Computed values

triclinic C16H20N2O6 (P-1, no. 2) | r2SCAN+rVV10 | N-site Vzz 4.17 ×10²¹ V/m² | asymmetry parameter η of the N EFG tensor 0.19 | unsigned quadrupole coupling constant (QCC) of N 2.06 MHz | highest NQR transition frequency for N 1.64 MHz
hexagonal Pd2Pt6Cu (P-6m2, no. 187) | r²SCAN | Pd-site Vzz -2.58 ×10²¹ V/m² | asymmetry parameter η of the Pd EFG tensor 0.00 | unsigned quadrupole coupling constant (QCC) of Pd 41.1 MHz | highest NQR transition frequency for Pd 12.3 MHz | Cu-site Vzz -1.36 ×10²¹ V/m² | asymmetry parameter η of the Cu EFG tensor 0.00
rhombohedral CsCuCl2 (R-3m, no. 166) | r2SCAN+rVV10 | Cs-site Vzz 6.08 ×10²¹ V/m² | asymmetry parameter η of the Cs EFG tensor 0.00 | unsigned quadrupole coupling constant (QCC) of Cs 0.504 MHz | highest NQR transition frequency for Cs 0.108 MHz | Cu-site Vzz -8.82 ×10²¹ V/m² | asymmetry parameter η of the Cu EFG tensor 0.00
rhombohedral AgZnIn2 (R-3m, no. 166) | r²SCAN | Ag-site Vzz -3.52 ×10²¹ V/m² | asymmetry parameter η of the Ag EFG tensor 0.00 | Zn-site Vzz -4.09 ×10²¹ V/m² | asymmetry parameter η of the Zn EFG tensor 0.00 | unsigned quadrupole coupling constant (QCC) of Zn 12.1 MHz | highest NQR transition frequency for Zn 3.62 MHz
hexagonal Zr3Fe3GaGe2 (P-62m, no. 189) | r²SCAN | Zr-site Vzz 0.97 ×10²¹ V/m² | asymmetry parameter η of the Zr EFG tensor 0.05 | unsigned quadrupole coupling constant (QCC) of Zr 4.11 MHz | highest NQR transition frequency for Zr 1.23 MHz | Fe-site Vzz -2.80 ×10²¹ V/m² | asymmetry parameter η of the Fe EFG tensor 0.88
monoclinic MgNb2Co3Bi3 (Cc, no. 9) | r²SCAN | Mg-site Vzz -0.35 ×10²¹ V/m² | asymmetry parameter η of the Mg EFG tensor 0.19 | unsigned quadrupole coupling constant (QCC) of Mg 1.67 MHz | highest NQR transition frequency for Mg 0.496 MHz
monoclinic K2PbCl4F2 (C2/m, no. 12) | r2SCAN+rVV10 | Cl-site Vzz 16.9 ×10²¹ V/m² | asymmetry parameter η of the Cl EFG tensor 0.04 | unsigned quadrupole coupling constant (QCC) of Cl 33.3 MHz | highest NQR transition frequency for Cl 16.7 MHz | F-site Vzz 12.8 ×10²¹ V/m² | asymmetry parameter η of the F EFG tensor 0.05
monoclinic C13H15NO4S (P21, no. 4) | r2SCAN+rVV10 | N-site Vzz -8.21 ×10²¹ V/m² | asymmetry parameter η of the N EFG tensor 0.32 | unsigned quadrupole coupling constant (QCC) of N 4.06 MHz | highest NQR transition frequency for N 3.36 MHz | S-site Vzz 20.4 ×10²¹ V/m² | asymmetry parameter η of the S EFG tensor 0.62
CuZn2F8 (P-1) | r2SCAN+rVV10 | Cu-site Vzz -7.59 ×10²¹ V/m² | asymmetry parameter η of the Cu EFG tensor 0.89 | unsigned quadrupole coupling constant (QCC) of Cu 40.4 MHz | highest NQR transition frequency for Cu 22.7 MHz | Zn-site Vzz -3.74 ×10²¹ V/m² | asymmetry parameter η of the Zn EFG tensor 0.69
Fe3Zn4 (P63/m) | r²SCAN | Fe-site Vzz -2.69 ×10²¹ V/m² | asymmetry parameter η of the Fe EFG tensor 0.51
tetragonal Cs3RuF7 (P4/mbm, no. 127) | r²SCAN | Ru-site Vzz 25.6 ×10²¹ V/m² | asymmetry parameter η of the Ru EFG tensor 0.05 | unsigned quadrupole coupling constant (QCC) of Ru 285 MHz | highest NQR transition frequency for Ru 85.5 MHz
monoclinic K2Pb2TeSe2 (C2/m, no. 12) | r2SCAN+rVV10 | K-site Vzz 2.01 ×10²¹ V/m² | asymmetry parameter η of the K EFG tensor 0.55 | unsigned quadrupole coupling constant (QCC) of K 2.93 MHz | highest NQR transition frequency for K 1.54 MHz | Pb-site Vzz 23.8 ×10²¹ V/m² | asymmetry parameter η of the Pb EFG tensor 0.48
VNiGe (Pnma) | r²SCAN | V-site Vzz -1.34 ×10²¹ V/m² | asymmetry parameter η of the V EFG tensor 0.00 | unsigned quadrupole coupling constant (QCC) of V 1.69 MHz | highest NQR transition frequency for V 0.362 MHz | Ni-site Vzz -1.17 ×10²¹ V/m² | asymmetry parameter η of the Ni EFG tensor 0.72
LiIrSb (P4/nmm) | r²SCAN | Li-site Vzz -0.05 ×10²¹ V/m² | asymmetry parameter η of the Li EFG tensor 0.00 | unsigned quadrupole coupling constant (QCC) of Li 0.044 MHz | highest NQR transition frequency for Li 0.022 MHz | Sb-site Vzz -14.0 ×10²¹ V/m² | asymmetry parameter η of the Sb EFG tensor 0.00
trigonal BiCdNpO6 (P-31c, no. 163) | r²SCAN | Bi-site Vzz -0.67 ×10²¹ V/m² | asymmetry parameter η of the Bi EFG tensor 0.00 | unsigned quadrupole coupling constant (QCC) of Bi 6.83 MHz | highest NQR transition frequency for Bi 1.14 MHz | Cd-site Vzz 5.17 ×10²¹ V/m² | asymmetry parameter η of the Cd EFG tensor 0.00
FePt4CuGa2 (P4/mmm) | r²SCAN | Fe-site Vzz 0.55 ×10²¹ V/m² | asymmetry parameter η of the Fe EFG tensor 0.00 | Cu-site Vzz 1.11 ×10²¹ V/m² | asymmetry parameter η of the Cu EFG tensor 0.00 | unsigned quadrupole coupling constant (QCC) of Cu 5.88 MHz | highest NQR transition frequency for Cu 2.94 MHz
Ba2Ca(BO3)2 (C2/m) | r²SCAN | Ba-site Vzz 13.3 ×10²¹ V/m² | asymmetry parameter η of the Ba EFG tensor 0.10 | unsigned quadrupole coupling constant (QCC) of Ba 76.1 MHz | highest NQR transition frequency for Ba 38.1 MHz | Ca-site Vzz -1.72 ×10²¹ V/m² | asymmetry parameter η of the Ca EFG tensor 0.13
Li2PuAsN (I4/mcm) | r²SCAN | Li-site Vzz -0.194 ×10²¹ V/m² | asymmetry parameter η of the Li EFG tensor 0.03 | unsigned quadrupole coupling constant (QCC) of Li 0.188 MHz | highest NQR transition frequency for Li 0.094 MHz | As-site Vzz 2.65 ×10²¹ V/m² | asymmetry parameter η of the As EFG tensor 0.51
tetragonal Ti2Co5SiB2 (P4/mbm, no. 127) | r²SCAN | B-site Vzz 0.05 ×10²¹ V/m² | asymmetry parameter η of the B EFG tensor 0.83 | unsigned quadrupole coupling constant (QCC) of B 0.050 MHz | highest NQR transition frequency for B 0.027 MHz
orthorhombic CaAu3Al2 (Pnma, no. 62) | r²SCAN | Ca-site Vzz 2.47 ×10²¹ V/m² | asymmetry parameter η of the Ca EFG tensor 0.53 | unsigned quadrupole coupling constant (QCC) of Ca 2.44 MHz | highest NQR transition frequency for Ca 0.507 MHz | Al-site Vzz 1.32 ×10²¹ V/m² | asymmetry parameter η of the Al EFG tensor 0.80
trigonal Eu2H3I (P-3m1, no. 164) | r²SCAN | Eu-site Vzz 6.86 ×10²¹ V/m² | asymmetry parameter η of the Eu EFG tensor 0.00 | unsigned quadrupole coupling constant (QCC) of Eu 150 MHz | highest NQR transition frequency for Eu 44.9 MHz | I-site Vzz 11.8 ×10²¹ V/m² | asymmetry parameter η of the I EFG tensor 0.00
trigonal RbAgReBr6 (P-31c, no. 163) | r2SCAN+rVV10 | Re-site Vzz -0.39 ×10²¹ V/m² | asymmetry parameter η of the Re EFG tensor 0.10 | unsigned quadrupole coupling constant (QCC) of Re 18.4 MHz | highest NQR transition frequency for Re 5.50 MHz | Br-site Vzz 31.9 ×10²¹ V/m² | asymmetry parameter η of the Br EFG tensor 0.31
orthorhombic Te2SO4F6 (P212121, no. 19) | r²SCAN | S-site Vzz -0.74 ×10²¹ V/m² | asymmetry parameter η of the S EFG tensor 0.18 | unsigned quadrupole coupling constant (QCC) of S 1.25 MHz | highest NQR transition frequency for S 0.628 MHz
rhombohedral BaSr2Np3N8 (R3m, no. 160) | r²SCAN | Ba-site Vzz -4.49 ×10²¹ V/m² | asymmetry parameter η of the Ba EFG tensor 0.01 | unsigned quadrupole coupling constant (QCC) of Ba 25.6 MHz | highest NQR transition frequency for Ba 12.8 MHz
Hf2NbVGe2 (Immm) | r²SCAN | Ge-site Vzz 2.52 ×10²¹ V/m² | asymmetry parameter η of the Ge EFG tensor 0.19 | unsigned quadrupole coupling constant (QCC) of Ge 11.9 MHz | highest NQR transition frequency for Ge 1.98 MHz
tetragonal ScMnCoB2 (I-4m2, no. 119) | r²SCAN | Sc-site Vzz -2.71 ×10²¹ V/m² | asymmetry parameter η of the Sc EFG tensor 0.00 | unsigned quadrupole coupling constant (QCC) of Sc 14.4 MHz | highest NQR transition frequency for Sc 3.09 MHz | Mn-site Vzz 1.04 ×10²¹ V/m² | asymmetry parameter η of the Mn EFG tensor 0.00
tetragonal PtGaCrO6 (P42nm, no. 102) | r²SCAN | Ga-site Vzz 2.49 ×10²¹ V/m² | asymmetry parameter η of the Ga EFG tensor 0.53 | unsigned quadrupole coupling constant (QCC) of Ga 10.3 MHz | highest NQR transition frequency for Ga 5.37 MHz | Cr-site Vzz -6.45 ×10²¹ V/m² | asymmetry parameter η of the Cr EFG tensor 0.58
tetragonal Ba2AuZn3Ge4 (P-4m2, no. 115) | r²SCAN | Ba-site Vzz -1.84 ×10²¹ V/m² | asymmetry parameter η of the Ba EFG tensor 0.46 | unsigned quadrupole coupling constant (QCC) of Ba 10.5 MHz | highest NQR transition frequency for Ba 5.43 MHz
cubic Rb2LiMoF6 (Fm-3m, no. 225) | r2SCAN+U | Rb-site Vzz 0.00 ×10²¹ V/m² | Li-site Vzz 0.00 ×10²¹ V/m² | Mo-site Vzz 0.00 ×10²¹ V/m² | F-site Vzz 8.00 ×10²¹ V/m² | asymmetry parameter η of the F EFG tensor 0.00
orthorhombic VPtGa (Cmmm, no. 65) | r²SCAN | Ga-site Vzz -0.43 ×10²¹ V/m² | asymmetry parameter η of the Ga EFG tensor 0.99 | unsigned quadrupole coupling constant (QCC) of Ga 1.77 MHz | highest NQR transition frequency for Ga 1.02 MHz
hexagonal La2FeAl3 (P63/mmc, no. 194) | r²SCAN | Al-site Vzz -1.70 ×10²¹ V/m² | asymmetry parameter η of the Al EFG tensor 0.91 | unsigned quadrupole coupling constant (QCC) of Al 6.03 MHz | highest NQR transition frequency for Al 1.62 MHz
triclinic C14H12CuN2O10 (P-1, no. 2) | r2SCAN+rVV10 | Cu-site Vzz -11.0 ×10²¹ V/m² | asymmetry parameter η of the Cu EFG tensor 0.34 | unsigned quadrupole coupling constant (QCC) of Cu 58.3 MHz | highest NQR transition frequency for Cu 29.7 MHz